Computed values

With AM05, we obtain for Pt4Pd4Ga (I4/mmm) (remark: doubtful: it includes the strain energy of another functional's geometry) an energy of formation of -0.2 eV/atom.
Calculations on Cu2CrSe4 (I-42m) ([001] axis strained uniaxially by -1%) with r2SCANh yield a calculated smallest direct gap of 1.008 eV.
With PET-OMat-S (machine-learned potential), we obtain for Ca2Co2N3 (C2/m) (at 15 GPa) a volume of 11 Å³/atom.
With PET-OMat-S (machine-learned potential), we obtain for ZrNi2As2 (I4/mmm) a volume of 15 Å³/atom.
With r²SCAN, we obtain for HfV (Pm-3m) (↑↑ spin arrangement) a net moment of 1.4 μB/atom.
With HSE03, we obtain for Zr2SnS2Se4 (P3m1) a calculated band gap of 0.8 eV.
Calculations on Rb2PdH6 (Fm-3m) with PET-MAD-S 1.6 (machine-learned potential) yield a shear modulus (Hill average) of 2.78 GPa, a Young's modulus (Hill average) of 7.84 GPa, an elastic constant C11 of 20.12 GPa, an elastic constant C12 of 11.14 GPa, an elastic constant C44 of 2.00 GPa and a Poisson's ratio (Hill average) of 0.408.
With HSE06+D3, we obtain for C4H16B5NO11 (P1) (-1.5% isotropic strain within the (001) plane) a calculated smallest direct gap of 7.260 eV.
With r²SCAN, we obtain for CoSn2 (I4/mcm) ([001] axis strained uniaxially by -1.5%) a lattice constant a of 6.336 Å, a lattice constant c of 5.350 Å, a density of 9.165 g/cm³, a mean distance to the nearest neighbour of 2.701 Å, a shortest distance from Co to its first shell of neighbours of 2.675 Å and a longest distance from Co to its first shell of neighbours of 2.714 Å. In experiments on unstrained CoSn2 (C16, I4/mcm), a = 6.35, c = 5.44 Å.
With r2SCAN-L, we obtain for BaSrCuP2 (Cmc2_1) (+2% biaxial strain parallel to (001), zero out-of-plane strain) a density of states within about 0.2 eV of the Fermi level of 0.617 states/eV per atom.
With HSE12, we obtain for TaV3Co4Ge4 (Pm) a density of states within about 0.4 eV of the Fermi level of 0.219 states/eV per atom.
With GGA-PBEsol, we obtain for Co2Pd3Fe (Pmm2) (-1.5% strain along the [001] axis, no transverse cell relaxation) a density of states within about 0.2 eV of the Fermi level of 0.984 states/eV per atom, a spin polarisation near the Fermi level of -72.98 % and a largest spin moment on one atom of 3.007 μB.
With optB88-vdW, we obtain for SnGeO3 (Cmcm) (remark: doubtful: it relaxed to a cell whose proportions differ from the given one's by over 8%) a volume of 13 Å³/atom.
Calculations on ordered K0.2Na0.8I (Immm) with r²SCAN yield a hole mass (harmonic mean over directions) of 0.906 m_e.
Calculations on Co2TaSi2 (I4/mmm) with RPA@r2SCAN yield an energy of formation of -0.4 eV/atom.
Calculations on Li2InNiF8 (Cmmm) (under 3 GPa) with HSE12 yield a largest spin moment on one atom of 0.913 μB.
With GGA-PBEsol, we obtain for ordered ReAl0.5Ga0.5Si (Pmma) a volume of 14 Å³/atom.
Calculations on Hf2CN (Pmm2) with HSE yield a density of states within about 0.4 eV of the Fermi level of 0.165 states/eV per atom.
With LDA, we obtain for Ba2Ca2LiZn (Amm2) (remark: doubtful: it relaxed to a cell whose proportions differ from the given one's by over 8%) a volume of 33 Å³/atom.
Calculations on Ba4Au4AsPBi2 (P-6m2) with GGA-PBEsol yield a volume of 29 Å³/atom.
Calculations on Cs2PbHgCl6 (Fm-3m) with LDA yield a calculated band gap of 1.1 eV.
Calculations on CI4 (Fdd2) with PBEsol+D3 (remark: doubtful) yield a hole mass (harmonic mean over directions) of 1.242 m_e.
Calculations on ordered In0.25Ga0.75P0.25Sb0.75 (Amm2) (+1.5% isotropic strain within the (100) plane) with PBE0 yield an onset of strong absorption (10 per μm) of 2.305 eV, a reflectance at 589 nm of 34.81 %, a refractive index at 589 nm of 3.847, a refractive index at 193 nm of 1.496 and an extinction coefficient at 193 nm of 2.857.
With r2SCAN+D3(BJ), we obtain for H3Se2 (P1) (remark: doubtful) a hole mass (harmonic mean over directions) of 2.194 m_e.